Within PBEsol on HSE06 geometries, the Si_C–B_C pair in C (Fd-3m, #227) (charge 0, spin 1/2, about C3v symmetry, nucleus: C with 4 C at 1.53 to 1.55 Å, 2.31 Å from the atom with the most spin, mean of 3 alike) is found to have a ¹³C isotropic hyperfine parameter a_iso of 19.5 MHz, a ¹³C anisotropic hyperfine parameter b (A∥ = a + 2b) of 5.54 MHz and a N↑ − N↓ in the atom's Voronoi cell of 0.041 electrons.